DFT results

BaRh3Si2 (P6/mmm) by r2SCAN → silicon electric field gradient (Vzz) -2.12 ×10²¹ V/m², asymmetry parameter of the electric field gradient at Si 0.00